Calculated properties

With r2SCAN, we obtain for an O atom (bonded to 1 Ga and 3 Zn; 3.79 Å from the defect) at an O vacancy holding one H (charge -1; as H on metal; the missing O was bonded to 2 In and 1 Zn; nearest metals In at 1.8 Å, In at 1.8 Å, Zn at 2.0 Å, Ga at 3.0 Å and Ga at 3.4 Å) in amorphous InGaZnO4 (cooled at 3 K/ps) (remark: not checked against measurements; a learned potential made the glass; metals trap two of the electrons, and in HSE06 such forms are almost never as stable as charge +1; without the cell's charged background, about 0.2 eV higher per unit of positive charge; with the core hole its sign may differ) an initial-state contribution to the O 1s binding energy shift from the average over O atoms in the defect-free film of 0.01 eV and an O 1s binding energy shift in the initial-state approximation, relative to the same atom without the defect of -0.29 eV.